DFT results

When holes in wurtzite BeTe (P63mc) is calculated with HSE06 + spin-orbit coupling, the 300 K Seebeck coefficient when doped to 1e+18 carriers per cubic centimeter is 366 μV K⁻¹, the 300 K Seebeck coefficient when doped to 1e+19 carriers per cubic centimeter is 184 μV K⁻¹ and the 300 K Seebeck coefficient when doped to 1e+20 carriers per cubic centimeter is 82 μV K⁻¹. When holes in delta-Y$_{2}$S$_{3}$ (#11) is calculated with r²SCAN + spin-orbit coupling, the 300 K Seebeck coefficient when doped to 1e+18 carriers per cubic centimeter is 494 μV K⁻¹, the 300 K Seebeck coefficient when doped to 1e+19 carriers per cubic centimeter is 298 μV K⁻¹, the 300 K Seebeck coefficient when doped to 1e+20 carriers per cubic centimeter is 123 μV K⁻¹ and the 300 K Seebeck coefficient when doped to 1e+21 carriers per cubic centimeter is 42 μV K⁻¹. We ran r2SCAN on Sr$_{3}$Al$_{2}$N$_{4}$ (#15) (remark: without LO-TO splitting) and found that its top zone-centre optical mode is 720 cm^-1. We ran HSE06 + spin-orbit coupling on electrons in Ag2B2SeS3 (C2) and found that its 900 K Seebeck coefficient when doped to 1e+18 carriers per cubic centimeter is -521 μV K⁻¹, its 900 K Seebeck coefficient when doped to 1e+19 carriers per cubic centimeter is -325 μV K⁻¹ and its 900 K Seebeck coefficient when doped to 1e+20 carriers per cubic centimeter is -157 μV K⁻¹. We ran r²SCAN+U+rVV10 on CsNiI$_{3}$ (#194) and found that its rms atomic displacement of cesium per Cartesian direction at 298 K is 0.187 angstrom, its rms atomic displacement of nickel per Cartesian direction at 298 K is 0.138 angstrom and its rms atomic displacement of iodine per Cartesian direction at 298 K is 0.149 angstrom. We ran r2SCAN on BaBiSbO$_{6}$ (#163) (at T = 600 K) and found that its κ$_{L}$ along a in a single 100 nm grain is 2.5 W/m-K, its grain-interior phonon thermal conductivity parallel to b at 100 nm grain size is 2.5 W/m-K and its κ$_{L}$ ∥ c (within one 100 nm grain) is 1.2 W/m-K. When ScCuGe (#189) is calculated with HSE06 + spin-orbit coupling, the intrinsic Seebeck coefficient at 300 K with DOS scattering is -12 μV K⁻¹, the intrinsic Seebeck coefficient at 600 K with DOS scattering is -14 μV K⁻¹ and the intrinsic Seebeck coefficient at 900 K with DOS scattering is -9 μV K⁻¹. When Ca$_{4}$Bi$_{2}$O$_{9}$ (#165) is calculated with r2SCAN, the frequency of the strongest IR mode is 417 cm^-1, the intensity of the strongest IR band is 1970 km/mol, the total intensity of the IR-active modes is 9641 km/mol and the highest LO frequency of the IR-active modes is 611 cm^-1. When YPS (#62) (at T = 300 K) is calculated with r2SCAN, the phonon frequency at which cumulative κ$_{lat}$ reaches 50% of the total is 83 cm^-1 and the phonon frequency at which cumulative κ$_{lat}$ reaches 90% of the total is 180 cm^-1. We ran r2SCAN on Ni2HfGa (Fm-3m) and found that its dominant Raman mode frequency is 104 cm^-1. When Na$_{2}$CuF$_{4}$ (#14) is calculated with r2SCAN, the shortest Cu–F distance is 1.90 angstrom and the shortest Na–F distance is 2.27 angstrom. When CuInF$_{6}$ (#148) is calculated with r2SCAN, the rms atomic displacement of copper per Cartesian direction at 0 K is 0.038 angstrom, the rms atomic displacement of indium per Cartesian direction at 0 K is 0.036 angstrom and the rms atomic displacement of fluorine per Cartesian direction at 0 K is 0.063 angstrom.